| crystal | symmetry | system | theory | remark | net moment [μB/atom] |
|---|---|---|---|---|---|
| CoIr2Ru | P4/mmm | - | BLYP | doubtful | 0.3 |
| MnPt2Ta | I4/mmm | - | HSE03 | - | 0.8 |
| MnO5Se2(001) surface | C2/c | 7.6 Å film | HSE06 | - | 0.6 |
| Fe8SnTa3 | R3m | - | MS-PBEl | - | 1.1 |
| MnO8Pt3 | R-3m | 2D form, 2 layers | rVV10 | not the ground state | 0.2 |
| CoPdNi4 | P3m1 | (11-20) surface, 7.6 Å film | AM05 | - | 0.8 |
| MnTa2W(110) surface | P4/mmm | 4.4 Å film | PBEsol | - | 0.3 |
| AgCo4MnSe3Te5 | Cm | - | r2SCAN | - | 0.3 |